Computed values

Calculations on the aqueous reaction HF + SiHF2(GeH3) → SiHF3 + GeH4 (undissociated molecules at 1 mol/L in pure water, no explicit solvent) with r²SCAN-D4/SMD//B3LYP-D4 (remark: checked against only a few measurements; the continuum hydrates HF too weakly) yield a Gibbs energy of reaction at 25 °C of -139.4 kJ/mol.
With r²SCAN-D4/SMD//B3LYP-D4, we obtain for the transformation of CH<sub>3</sub>C(O)OOH plus GeH<sub>4</sub> into CH<sub>3</sub>COOH plus GeH<sub>3</sub>(OH) under aqueous conditions (undissociated solutes at 1 mol L⁻¹ in pure water, no explicit solvent molecules) (remark: checked against only a few measurements) a Gibbs energy of reaction at 25 °C of -344.9 kJ/mol.
Calculations on the aqueous reaction HBr + InCl2(NH2)(H2O) → NH3 + InBrCl2(H2O) (undissociated molecules at 1 mol/L in pure water, no explicit solvent) with r²SCAN-D4/SMD//B3LYP-D4 (remark: checked against only a few measurements) yield a Gibbs energy of reaction at 25 °C of -49.9 kJ/mol.
Calculations on the transformation of H<sub>2</sub>O plus SiF(OH)<sub>2</sub>(SiH<sub>3</sub>) into SiF(OH)<sub>3</sub> plus SiH<sub>4</sub> under aqueous conditions (undissociated solutes at 1 mol L⁻¹ in pure water, no explicit solvent molecules) with ωB97M-V/C-PCM//B3LYP-D4 (remark: checked against only a few measurements) yield a Gibbs energy of reaction at 25 °C of -132.2 kJ/mol.